Calculated properties

DFT (PBE) predicts that cubic Sr-Hg compound SrHg [#221] has a K0 of 28 GPa.
Experimentally, SiO2 (amorphous, fused silica) has a bulk modulus of 36.9 GPa (Corning 7940). DFT (PBE) predicts that orthorhombic tridymite (silicon(IV) oxide) [#20] has a K0 of 23 GPa.
PET-OMat-S (machine-learned potential) predicts that trigonal Si3GeSn2 [#156] has a K0 of 54 GPa.
Experimentally, Rh (Fm-3m) has a bulk modulus of 269 GPa. DFT (PBE) gives Rh (elemental rhodium) a K0 of 254 GPa.
PET-OMat-S (machine-learned potential) predicts that monoclinic HfTiNb2N4 (hafnium titanium niobium nitride) [#10] has a K0 of 278 GPa.
PET-OMat-S (machine-learned potential) predicts that monoclinic Sn11Si (tin silicide) [#8] has a K0 of 36 GPa.
EAM (force field) predicts that orthorhombic Co-Ni-Cu compound CoNiCu2 [#44] has a K0 of 133 GPa.
PET-OMAD-S (machine-learned potential) gives ScHfMo2Ga2 [Amm2] a K0 of 137 GPa.
DFT (PBEsol) gives trigonal ZnHg2STe2 [#156] (with the lattice vectors of CdHg2STe2) a K0 of 34 GPa.
SevenNet-0 (machine-learned potential) gives rhombohedral Ba3Mg2HgB3O9F3 [#146] a K0 of 70 GPa.
MACE-MPA-0 (machine-learned potential) predicts that orthorhombic Mn-Fe-Co-Ni compound MnFe2Co3Ni6 [#25] has a K0 of 184 GPa.
Experiment gives MnS (alabandite, Fm-3m) a bulk modulus of 81 GPa (XRD under pressure). DFT (PBEsol) gives MnS [P63/mmc] a K0 of 47 GPa.